First-principles data

Q: What does DFT-PBEsol give for Si4CSn3 [Pmm2]?
A: The electronic DOS in a window of about ±0.4 eV centered on the Fermi energy is 0.216 states/eV per atom.

Task: estimate the DFT (r2SCAN) result for Cd_Mg in Mg2MoPd9 [P4/mmm] (1 in 8).
Answer: electronic DOS in a window of about ±0.4 eV centered on the Fermi energy 0.723 states/eV per atom

Q: What does DFT (r2SCAN) give for V_Mo⁰ in Ta3W3Mo [R3m] (28-atom cell)?
A: The electronic DOS in a window of about ±0.4 eV centered on the Fermi energy is 0.714 states/eV per atom.

Task: estimate the r2SCAN+D3(BJ) result for Cl_S in 1T-VS2 (1 in 18).
Answer: electronic DOS in a window of about ±0.4 eV centered on the Fermi energy 0.477 states/eV per atom, DOS spin polarization near E_F 60.67 %, total spin moment per cell 9.84 μB and maximum site-projected spin moment 1.325 μB

Q: What does HSEsol give for Ca_Sr in Sr2WAgO6 [C2/m] (1 in 6) (remark: doubtful: the cells may differ in a second way, such as a distortion that only some of them made, so their differences needn't come from the stated change)?
A: The electronic DOS in a window of about ±0.4 eV centered on the Fermi energy is 0.144 states/eV per atom.

Task: estimate the LAK result for SnSi5 [P3m1].
Answer: electronic DOS in a window of about ±0.4 eV centered on the Fermi energy 0.059 states/eV per atom

Q: What does DFT (r2SCAN) give for W4Mo5 [I4/mmm]?
A: The electronic DOS in a window of about ±0.4 eV centered on the Fermi energy is 0.544 states/eV per atom.

Task: estimate the DFT-PBEsol result for Au5Cu4Ga2 [C2/m].
Answer: electronic DOS in a window of about ±0.4 eV centered on the Fermi energy 0.285 states/eV per atom, shear modulus (VRH average) 27.48 GPa, VRH Young's modulus 77.72 GPa, Voigt-Reuss-Hill Poisson ratio ν_VRH 0.414, polycrystalline P-wave velocity 3.634 km/s and S-wave velocity of the polycrystalline material 1.393 km/s

Task: estimate the DFT-PBEsol result for Hf_Sc (next to 12 Al, 1 La and 3 Sc) in LaSc3Al8 [P3m1] (1 in 9).
Answer: electronic DOS in a window of about ±0.4 eV centered on the Fermi energy 0.571 states/eV per atom

Task: estimate the DFT-PBEsol result for IrNi2Pd3 [Amm2].
Answer: electronic DOS in a window of about ±0.4 eV centered on the Fermi energy 1.655 states/eV per atom, DOS spin polarization near E_F -31.75 %, maximum site-projected spin moment 0.854 μB and energy relative to the composition-weighted average of IrNi5 and IrPd5 in their Amm2 forms 29.48 meV atom⁻¹

Task: estimate the TM result for a neutral Pt-on-Rh antisite in Rh2Pt [P-3m1] (27-atom cell).
Answer: electronic DOS in a window of about ±0.4 eV centered on the Fermi energy 1.528 states/eV per atom

Q: What does hybrid DFT (HSE06) give for V_Al⁰ in NbPd9Al2 [P4/mmm] (48-atom cell)?
A: The electronic DOS in a window of about ±0.4 eV centered on the Fermi energy is 0.350 states/eV per atom.

Task: estimate the DFT-PBEsol result for HfTiIr2Co2Zn2 [P-4m2].
Answer: electronic DOS in a window of about ±0.4 eV centered on the Fermi energy 0.367 states/eV per atom

Q: What does DFT (LDA) give for V_Te⁰ (site 1 of 4) in TiMo3Te8 [P-6m2] (36-atom cell)?
A: The electronic DOS in a window of about ±0.4 eV centered on the Fermi energy is 0.409 states/eV per atom.

Task: estimate the LAK result for Mo_V in A15 V3Sn (16.7% Mo).
Answer: electronic DOS in a window of about ±0.4 eV centered on the Fermi energy 1.022 states/eV per atom

Task: estimate the HISS result for Fe3Co4 [R-3m].
Answer: electronic DOS in a window of about ±0.4 eV centered on the Fermi energy 0.180 states/eV per atom, DOS spin polarization near E_F -4.44 % and maximum site-projected spin moment 3.281 μB

Q: What does DFT-PBEsol give for W_Ti in NiAs-type TiSe (1 in 18)?
A: The electronic DOS in a window of about ±0.4 eV centered on the Fermi energy is 0.621 states/eV per atom.

Task: estimate the DFT (r2SCAN) result for Si_Ga (5-fold site) in La2Cu4Ga3Sn [C222] (1 in 9).
Answer: electronic DOS in a window of about ±0.4 eV centered on the Fermi energy 0.464 states/eV per atom

Task: estimate the DFT (r2SCAN) result for MnFe3Si4 [R3].
Answer: electronic DOS in a window of about ±0.4 eV centered on the Fermi energy 0.547 states/eV per atom, DOS spin polarization near E_F -55.79 % and maximum site-projected spin moment 2.291 μB

Task: estimate the DFT (r2SCAN) result for a neutral Ni-on-Fe antisite (next to 4 B, 8 Co, 2 Fe and 1 Ni) in Fe3Co4NiB4 [Cmm2] (36-atom cell).
Answer: electronic DOS in a window of about ±0.4 eV centered on the Fermi energy 0.547 states/eV per atom, DOS spin polarization near E_F -52.35 %, total spin moment per cell 36.09 μB and maximum site-projected spin moment 2.600 μB

Q: What does r2SCAN+SOC give for V_Pd⁰ in Ca4Pd2Au [R-3m] (28-atom cell)?
A: The electronic DOS in a window of about ±0.4 eV centered on the Fermi energy is 0.515 states/eV per atom.

Task: estimate the DFT (LDA) result for Ge_Nb⁰ in NbPtGe [P-6m2] (36-atom cell).
Answer: electronic DOS in a window of about ±0.4 eV centered on the Fermi energy 0.616 states/eV per atom

Q: What does vdW-DF3-opt2 give for Ti2MoC3 [Pnma]?
A: The electronic DOS in a window of about ±0.4 eV centered on the Fermi energy is 0.351 states/eV per atom.

Q: What does DFT (LDA) give for W_Cr in CrPt2Ni [P4/mmm] (25% W)?
A: The electronic DOS in a window of about ±0.4 eV centered on the Fermi energy is 1.034 states/eV per atom, the DOS spin polarization near E_F is 54.86 %, the total spin moment per cell is 9.244 μB and the maximum site-projected spin moment is 2.973 μB.